DFT results

Q: What does HSE06 give for Mg$_3$Zn$_5$S$_5$Se$_3$ (No. 6)?
A: The calculated widest gap in the density of states around E$_F$ is 2.898 eV and the calculated energy gap between occupied and unoccupied states is 2.898 eV.

Task: estimate the SCAN0 result for a neutral Sn vacancy defect (site 2 of 2) in MgSnO$_2$ (No. 42) (supercell of 36 atoms) (remark: doubtful).
Answer: calculated widest gap in the density of states around E$_F$ 2.083 eV

Task: estimate the TASK result for a Sb atom occupying a N lattice site (site 2 of 2) in wurtzite-derived ZnSiN$_2$ (on 1 of 16 sublattice sites).
Answer: calculated widest gap in the density of states around E$_F$ 2.586 eV and calculated energy gap between occupied and unoccupied states 2.586 eV

Q: What does evGW@r2SCAN give for CdO (No. 59) (remark: doubtful: the k-mesh, or the interpolation on it, may be too coarse)?
A: The calculated widest gap in the density of states around E$_F$ is 0.416 eV and the calculated energy gap between occupied and unoccupied states is 0.416 eV.
When CdO (rocksalt, Fm-3m) is measured, the band gap is 0.84 eV (300 K, indirect).

Q: What does HSE06 give for K substituting for Cs in Cs2NaErF6 (I4/mmm) (1 in 6) (remark: not the ground state; doubtful: a reported test of magnetic order or of stability may not show what is said of it)?
A: The calculated widest gap in the density of states around E$_F$ is 7.312 eV, the calculated energy gap between occupied and unoccupied states is 7.312 eV and the total spin moment m$_s$ of the cell is 9 μB.

Q: What does OFR2 give for CdHg$_2$S$_3$ (No. 5)?
A: The calculated widest gap in the density of states around E$_F$ is 1.413 eV and the calculated energy gap between occupied and unoccupied states is 1.413 eV.

Q: What does HSE06 give for a Ge atom occupying an Al lattice site (site 2 of 3) in InAl$_5$As$_6$ (No. 115) (10% Ge substitution)?
A: The calculated widest gap in the density of states around E$_F$ is 1.097 eV and the calculated energy gap between occupied and unoccupied states is 0.000 eV.

Task: estimate the rVV10 result for Cu$_4$As$_4$ClF$_{19}$ (No. 1) (remark: not the ground state).
Answer: calculated widest gap in the density of states around E$_F$ 2.446 eV and calculated energy gap between occupied and unoccupied states 0.590 eV

Q: What does r2SCAN give for a Ca atom occupying a Na lattice site (site 1 of 2) in Na$_3$TaS$_4$ (No. 121) (on 1 of 15 sublattice sites)?
A: The calculated widest gap in the density of states around E$_F$ is 3.048 eV and the calculated energy gap between occupied and unoccupied states is 0.000 eV.

Q: What does HSE06 give for In$_4$P$_2$AsSb (No. 6)?
A: The calculated widest gap in the density of states around E$_F$ is 0.325 eV and the calculated energy gap between occupied and unoccupied states is 0.325 eV.

Task: estimate the PBEsol result for a neutral H vacancy defect (11-fold site) in Ac$_2$SH$_4$ (No. 166) (supercell of 49 atoms).
Answer: calculated widest gap in the density of states around E$_F$ 1.623 eV and calculated energy gap between occupied and unoccupied states 0.476 eV

Task: estimate the sX-LDA result for Hf substituting for Sn in Cu2ZnSnS4 (I-42m) (1 in 4).
Answer: calculated widest gap in the density of states around E$_F$ 1.597 eV and calculated energy gap between occupied and unoccupied states 1.597 eV

Q: What does evGW0@r2SCAN give for a Co atom occupying a Ge lattice site in thortveitite-type In$_2$Ge$_2$O$_7$ (No. 12) (on 1 of 8 sublattice sites)?
A: The calculated widest gap in the density of states around E$_F$ is 3.524 eV and the calculated energy gap between occupied and unoccupied states is 3.524 eV.
Measurements on undoped In2Ge2O7 (C2/m) find a band gap of 4.43 eV.

Q: What does WC give for Pb$_6$S$_5$Te (No. 10)?
A: The calculated widest gap in the density of states around E$_F$ is 0.256 eV and the calculated energy gap between occupied and unoccupied states is 0.256 eV.

Q: What does rSCAN give for a Sr atom occupying a Ba lattice site in BaYAgTe$_3$ (No. 63) (on 1 of 6 sublattice sites)?
A: The calculated widest gap in the density of states around E$_F$ is 1.073 eV and the calculated energy gap between occupied and unoccupied states is 1.073 eV.

Task: estimate the HSE06 result for a Bi atom occupying a Cd lattice site in CsGdCdSe$_3$ (No. 63) (on 1 of 6 sublattice sites).
Answer: calculated widest gap in the density of states around E$_F$ 2.219 eV, calculated energy gap between occupied and unoccupied states 0.535 eV, total spin moment m$_s$ of the cell 41 μB and largest on-site spin moment 6.865 μB
Measurements on undoped CsGdCdSe3 (Cmcm) find a band gap of 2.6 eV (single crystal, (010) face).